the aqueous cleavage of the Si-N bond of Si(NH2)(OH)2-N(SiH3)2 (a cluster model of silicon nitride) by F⁻, 3 further explicit waters, etchant at 1 mol/L, associative path / B3LYP-D4/C-PCM (remark: this method missed its lab check; ωB97M-V's Si-N barriers are far below those from measured etch rates) / Gibbs energy rise at 25 °C (between the two points that set ωB97M-V's barrier): 96.5 kJ/mol
the aqueous cleavage of the Si-O bond of Si(OSiH3)2(CH3)-OSiH3 (a cluster model of a low-k organosilicate) by HCl, 3 further explicit waters, etchant at 1 mol/L, its parts already together, direct path with no adduct / B3LYP-D4/C-PCM (remark: this method missed its lab check) / Gibbs energy rise at 25 °C (between the two points that set ωB97M-V's barrier): 101.3 kJ/mol
Si-Si scission by H3PO4(aq) (Si model cluster: SiH2(SiH3)-SiH3), adduct-free direct pathway, 1 M etchant, 3 added explicit waters / B3LYP-D4/C-PCM (remark: this method missed its lab check) / Gibbs energy rise at 25 °C (between the two points that set ωB97M-V's barrier): 147.4 kJ/mol
aqueous cleavage of the Si-N bond of Si(OH)3-N(SiH3)2 (a cluster model of silicon nitride) by water (helped by NH4⁺), extra explicit waters: 3, etchant: 1 M, mechanism: associative / B3LYP-D4/C-PCM (remark: this method missed its lab check; ωB97M-V's Si-N barriers are far below those from measured etch rates) / Gibbs energy rise at 25 °C (between the two points that set ωB97M-V's barrier): 104.2 kJ/mol
the aqueous cleavage of the Hf-N bond of Hf(OH)3-NHHf(OH)3 (a cluster model of the oxidised surface of a nitride of Hf) by HF with H3O⁺, 3 further explicit waters, etchant at 1 mol/L, its parts already together, a path on which the metal first binds the new group / B3LYP-D4/C-PCM (remark: this method missed its lab check; rough, as its top isn't a saddle; the metal has fewer neighbors than in many solids, so may react far more easily than its film; the metal may hold too few waters; ωB97M-V's barriers on metals are below measured ones; forms with a further bridge, which can be much lower, were left out) / Gibbs energy rise at 25 °C (between the two points that set ωB97M-V's barrier): 53.0 kJ/mol
aqueous oxidation of the Ge-Si bond of GeH2-Si on an edge of a ten-atom cage cut from silicon and capped with H, as on a (100) face, with Si elsewhere (a cluster model of SiGe) by HO2⁻, stepwise oxidative pathway, 1 M etchant, 3 added explicit waters / B3LYP-D4/C-PCM (remark: this method missed its lab check; ωB97M-V's barriers for Ge and SiGe are far above those from measured etch rates) / Gibbs energy rise at 25 °C (between the two points that set ωB97M-V's barrier): 54.2 kJ/mol
aqueous cleavage of the Zn-O bond of Zn(OH)(H2O)2-OGa(OH)2(H2O) (a cluster model of an oxide of In, Ga, Zn or Sn, such as IGZO or ITO) by acid hydrolysis with H3O⁺, 1 M etchant, +3 explicit H2O, hydrolytic cleavage / B3LYP-D4/C-PCM (remark: this method missed its lab check; the metal has fewer neighbors than in many solids, so may react far more easily than its film; the metal may hold too few waters; ωB97M-V's barriers on metals are below measured ones; forms with a further bridge, which can be much lower, were left out) / Gibbs energy rise at 25 °C (between the two points that set ωB97M-V's barrier): 15.0 kJ/mol
HCl-induced Ge–O bond rupture in the germanium model cluster GeH(GeH3)2–OH in aqueous media, explicit solvation by 3 extra waters, 1 molar etchant in preassociated form, associative channel / B3LYP-D4/C-PCM (remark: this method missed its lab check) / Gibbs energy rise at 25 °C (between the two points that set ωB97M-V's barrier): 24.3 kJ/mol
Al-O bond breaking by acid hydrolysis (H3O⁺, aqueous) in the Al(OH)F(H2O)-OAl(OH)2(H2O) cluster model of Al2O3, 1 M etchant, +3 explicit H2O, hydrolytic cleavage / B3LYP-D4/C-PCM (remark: this method missed its lab check; the metal has fewer neighbors than in many solids, so may react far more easily than its film; the metal may hold too few waters; ωB97M-V's barriers on metals are below measured ones; forms with a further bridge, which can be much lower, were left out) / Gibbs energy rise at 25 °C (between the two points that set ωB97M-V's barrier): 56.7 kJ/mol
hydrolysis of the Si–Ge bond in the SiGe cluster model Si(GeH3)3-GeH3 by H2O in aqueous solution, +3 explicit H2O, pure H2O, direct, no adduct / B3LYP-D4/C-PCM (remark: this method missed its lab check; rough, as its top isn't a saddle; ωB97M-V's barriers for Ge and SiGe are far above those from measured etch rates) / Gibbs energy rise at 25 °C (between the two points that set ωB97M-V's barrier): 147.2 kJ/mol
aqueous cleavage of the Si-O bond of SiF3-OSi(CH3)3 (a cluster model of a silylated oxide or low-k film) by acid hydrolysis with H3O⁺, extra explicit waters: 3, etchant: 1 M, mechanism: associative / B3LYP-D4/C-PCM (remark: this method missed its lab check) / Gibbs energy rise at 25 °C (between the two points that set ωB97M-V's barrier): 75.2 kJ/mol
hydrolysis of the Ge–O bond in the GeO2 cluster model Ge(OH)2F-OGe(OH)3 by H2O in aqueous solution, in neat water with 3 additional explicit waters, associative route / B3LYP-D4/C-PCM (remark: this method missed its lab check) / Gibbs energy rise at 25 °C (between the two points that set ωB97M-V's barrier): 7.0 kJ/mol
neutral hydrolysis of the Si-N bond in the silicon oxynitride cluster model Si(OSiH3)2(OH)-NHSiH3 in water, in neat water with 3 additional explicit waters, associative route / B3LYP-D4/C-PCM (remark: this method missed its lab check; ωB97M-V's Si-N barriers are far below those from measured etch rates) / Gibbs energy rise at 25 °C (between the two points that set ωB97M-V's barrier): 89.4 kJ/mol
the aqueous cleavage of the Ge-O bond of Ge(OH)3-OGe(OH)3 (a cluster model of GeO2) by NH3, 3 further explicit waters, etchant at 1 mol/L, associative path / B3LYP-D4/C-PCM (remark: this method missed its lab check) / Gibbs energy rise at 25 °C (between the two points that set ωB97M-V's barrier): 52.0 kJ/mol
reaction in which water breaks the Si-Br bond of aqueous SiH3-Br, in neat water with 3 additional explicit waters, associative route / B3LYP-D4/C-PCM (remark: this method missed its lab check; rough, as its top isn't a saddle) / Gibbs energy rise at 25 °C (between the two points that set ωB97M-V's barrier): 23.7 kJ/mol
cleavage of the In–Sb bond by aqueous OH⁻ in the InCl2(H2O)-SbH2 cluster model of InSb, 1 M etchant, +3 explicit H2O, hydrolytic cleavage / B3LYP-D4/C-PCM (remark: this method missed its lab check; the metal has fewer neighbors than in many solids, so may react far more easily than its film; the metal may hold too few waters; ωB97M-V's barriers on metals are below measured ones) / Gibbs energy rise at 25 °C (between the two points that set ωB97M-V's barrier): 142.2 kJ/mol
the aqueous cleavage of the Si-Si bond of SiH(SiH3)(OH)-SiH3 (a cluster model of silicon) by HF, 3 further explicit waters, etchant at 1 mol/L, associative path / B3LYP-D4/C-PCM (remark: this method missed its lab check) / Gibbs energy rise at 25 °C (between the two points that set ωB97M-V's barrier): 103.3 kJ/mol
hydrolysis of the Ga–P bond in the GaP cluster model GaCl2(H2O)-PH2 by H2O in aqueous solution, hydrolysis in pure H₂O, 3 explicit waters in addition to the reactants / B3LYP-D4/C-PCM (remark: this method missed its lab check; the metal has fewer neighbors than in many solids, so may react far more easily than its film; the metal may hold too few waters; ωB97M-V's barriers on metals are below measured ones) / Gibbs energy rise at 25 °C (between the two points that set ωB97M-V's barrier): 48.3 kJ/mol
NH4⁺-assisted cleavage by F⁻ of the Si–O bond in a Si(OH)F2-OSiH3 cluster representing SiO2 in water, explicit solvation by 3 extra waters, 1 molar etchant in preassociated form, associative channel / B3LYP-D4/C-PCM (remark: this method missed its lab check) / Gibbs energy rise at 25 °C (between the two points that set ωB97M-V's barrier): 62.2 kJ/mol
bond-cleaving attack of HF, accompanied by H3PO4, on the Si–N bond of the Si3N4 cluster model Si(NHSiH3)2(OH)-NHSiH3 in water, explicit solvation by 3 extra waters, 1 molar etchant in preassociated form, associative channel / B3LYP-D4/C-PCM (remark: this method missed its lab check; another path, with a much lower barrier, may be taken instead; ωB97M-V's Si-N barriers are far below those from measured etch rates) / Gibbs energy rise at 25 °C (between the two points that set ωB97M-V's barrier): 78.4 kJ/mol
aqueous cleavage of the Si-N bond of Si(NH2)2(OH)-NHSiH3 (a cluster model of silicon nitride) by H2O2 (keeping its O-O bond), extra explicit waters: 3, etchant: 1 M, mechanism: associative / B3LYP-D4/C-PCM (remark: this method missed its lab check; ωB97M-V's Si-N barriers are far below those from measured etch rates) / Gibbs energy rise at 25 °C (between the two points that set ωB97M-V's barrier): 59.9 kJ/mol
rupture of the Sn–N linkage of Sn(OH)3-NHSn(OH)3, a molecular model of the oxidised tin nitride surface, by the F⁻ anion in aqueous medium, explicit solvation by 3 further H2O, 1 mol dm⁻³ etchant, mechanism in which the metal first coordinates the new ligand / B3LYP-D4/C-PCM (remark: this method missed its lab check; the metal has fewer neighbors than in many solids, so may react far more easily than its film; the metal may hold too few waters; ωB97M-V's barriers on metals are below measured ones; forms with a further bridge, which can be much lower, were left out) / Gibbs energy rise at 25 °C (between the two points that set ωB97M-V's barrier): 69.6 kJ/mol
cleavage of the Sc–O bond by aqueous OH⁻ in the Sc(OH)2(H2O)-OSc(OH)2(H2O) cluster model of Sc2O3, 1 M etchant, +3 explicit H2O, hydrolytic cleavage / B3LYP-D4/C-PCM (remark: this method missed its lab check; the metal has fewer neighbors than in many solids, so may react far more easily than its film; the metal may hold too few waters; ωB97M-V's barriers on metals are below measured ones; forms with a further bridge, which can be much lower, were left out) / Gibbs energy rise at 25 °C (between the two points that set ωB97M-V's barrier): 49.6 kJ/mol
cleavage of the Ge–Si bond by aqueous OH⁻ in the GeH3-SiH3 cluster model of SiGe, adduct-free direct pathway, 1 M etchant, 3 added explicit waters / B3LYP-D4/C-PCM (remark: this method missed its lab check; ωB97M-V's barriers for Ge and SiGe are far above those from measured etch rates) / Gibbs energy rise at 25 °C (between the two points that set ωB97M-V's barrier): 129.3 kJ/mol